Compound; Symmetry; Case; Functional; Remark; Result; expt.
Ge2Pb5C; Pm; -; DFT-PBEsol; -; DOS near EF (about ±0.2 eV) 0.411 states/eV per atom; -
In4Te; P-421c; -; DFT-PBE; -; DOS near EF (about ±0.2 eV) 0.517 states/eV per atom; -
W2MoC3; P-6m2; -1% strain applied along the [11-20] axis; DFT (r2SCAN); -; "DOS near EF (about ±0.2 eV) 0.159 states/eV per atom; strain energy 2.064 meV per atom; uniaxial tensile stress (negative in compression) -6.340 GPa"; -
Ag2CoAl; P4/mmm; at 6 gigapascals; DFT (r2SCAN); doubtful; DOS near EF (about ±0.2 eV) 0.537 states/eV per atom; -
BP2N; Pmm2; -; DFT-PBEsol; -; "DOS near EF (about ±0.2 eV) 0.201 states/eV per atom; average electron speed at the Fermi level 6.330 10⁵ m/s"; -
β-brass (CuZn); -; -; DFT-PBEsol; -; "DOS near EF (about ±0.2 eV) 0.245 states/eV per atom; average electron speed at the Fermi level 13.49 10⁵ m/s; G_Hill 33.57 GPa; Hill-averaged Young's modulus 93.14 GPa; elastic tensor component C11 141.9 GPa; elastic tensor component C12 135.7 GPa"; "shear modulus = 36.9 GPa (298 K, Hill average of single-crystal elastic constants, ultrasonic), C11 = 127.9 GPa (beta-brass, single crystal, 298 K, ultrasonic pulsing), C12 = 109.1 GPa (beta-brass, single crystal, 298 K, ultrasonic pulsing); CuZn (bcc): Young's modulus = 98.067 GPa (polycrystal)"
GaB2N2P; P3m1; -; r²SCAN+D4; -; DOS near EF (about ±0.2 eV) 0.124 states/eV per atom; -
shandite-type Ni3Pb2Se2; R-3m; +1.5% biaxial strain in the (10-10) plane, other dimensions held; DFT-PBEsol; -; "DOS near EF (about ±0.2 eV) 0.545 states/eV per atom; strain energy 3.568 meV per atom; mean biaxial stress (tension positive) 2.148 GPa"; -
ordered Zr0.5Hf0.5N; P4/mmm; -; DFT-PBE; -; "DOS near EF (about ±0.2 eV) 0.309 states/eV per atom; average electron speed at the Fermi level 10.07 10⁵ m/s; G_Hill 153.8 GPa; Hill-averaged Young's modulus 386.1 GPa; elastic tensor component C11 460.6 GPa; elastic tensor component C12 208.9 GPa"; -
TiTa2Nb2N5; C2/m; ε_biax = +3% in the (010) plane, all other strains zero; r²SCAN+SOC; -; DOS near EF (about ±0.2 eV) 0.355 states/eV per atom; -
LiTaF3; P63/mmc; -1.6% strain applied along the [1-100] axis; DFT-PBEsol; -; "DOS near EF (about ±0.2 eV) 0.894 states/eV per atom; strain energy 0.067 meV per atom; uniaxial tensile stress (negative in compression) -0.067 GPa"; -
Y3Si2I; P-3m1; -; DFT (LDA); -; DOS near EF (about ±0.2 eV) 0.331 states/eV per atom; -
P; Cmce; +1% biaxial strain in the (010) plane, other dimensions held; PBE+D3(BJ); -; "DOS near EF (about ±0.2 eV) 0.040 states/eV per atom; strain energy 1.655 meV per atom; mean biaxial stress (tension positive) 1.590 GPa"; -
Hf4Al2CN; P-3m1; (0001) in-plane biaxial strain of -2.4%; DFT (r2SCAN); -; DOS near EF (about ±0.2 eV) 0.320 states/eV per atom; -
NbMoSe2S2; P3m1; -1.5% uniaxial strain along [1-100]; PBE+D3(BJ); -; "DOS near EF (about ±0.2 eV) 0.465 states/eV per atom; strain energy 2.473 meV per atom; uniaxial tensile stress (negative in compression) -2.556 GPa"; -
B33 CuZr; -; (100) in-plane biaxial strain of -1.5%; MS2; -; "DOS near EF (about ±0.2 eV) 1.004 states/eV per atom; average electron speed at the Fermi level 2.433 10⁵ m/s"; -
Li2CuAs; Fm-3m; -; DFT-PBEsol; -; "DOS near EF (about ±0.2 eV) 0.292 states/eV per atom; average electron speed at the Fermi level 6.015 10⁵ m/s"; -
MoFeAl6; C2/m; -; DFT-PBE; -; DOS near EF (about ±0.2 eV) 0.520 states/eV per atom; -
ordered Ge0.25Sn0.75C; R3m; at 15 gigapascals; DFT-PBEsol; -; DOS near EF (about ±0.2 eV) 0.181 states/eV per atom; -
La2TiFeO6; Fm-3m; -; LAK; -; "DOS near EF (about ±0.2 eV) 0.247 states/eV per atom; spin polarization ratio near the Fermi energy -98.28 %; maximum local spin moment 3.842 Bohr magnetons"; -
NbAg5Sn2; Pmm2; -; vdW-DF-C09; -; DOS near EF (about ±0.2 eV) 0.537 states/eV per atom; -
SbB3N4; Pm; -; rev-vdW-DF2; -; DOS near EF (about ±0.2 eV) 0.184 states/eV per atom; -
Zn2Bi; P63/mmc; -; DFT-PBEsol; -; DOS near EF (about ±0.2 eV) 0.459 states/eV per atom; -
Nb5C2N3; Immm; (001) in-plane biaxial strain of +2.4%; DFT (LDA); -; DOS near EF (about ±0.2 eV) 0.444 states/eV per atom; -